First-principles data

monoclinic Sc$_4$GeO$_8$(1 0 0) (C2/m), 15.1 Å film / r²SCAN+D3(BJ)-ATM / specific surface energy: 1.45 J/m2
rhombohedral AgPt$_3$(11-20) (R-3m), 4.1 Å film / EAM (force field) / specific surface energy: 2.25 J/m2
monoclinic HfCu$_2$Se$_2$Te(1 1 0) (C2/m), 11.5 Å film / optB88-vdW (remark: doubtful: it includes the strain energy of another functional's geometry) / specific surface energy: 0.64 J/m2
rhombohedral AlCo$_2$Fe$_2$(0001) (R-3m), 4.1 Å film / DFT (PBEsol) / specific surface energy: 2.86 J/m2
monoclinic Cu$_5$Ge(1 0 0) (C2/m), 11.4 Å film / DFT (r2SCAN) / specific surface energy: 1.53 J/m2
orthorhombic IrFe$_2$(0 0 1) (Cmcm), 10.1 Å film / SevenNet-0 (machine-learned potential) (remark: not the ground state) / specific surface energy: 1.67 J/m2
hexagonal Pd$_6$SiSb$_2$(10-10) (P-62m), 6.0 Å film / DFT (PBEsol) / specific surface energy: 1.07 J/m2
orthorhombic PbCs$_2$BrI$_3$(0 1 0) (Immm), 9.3 Å film / hybrid DFT (HSE06) / specific surface energy: 0.08 J/m2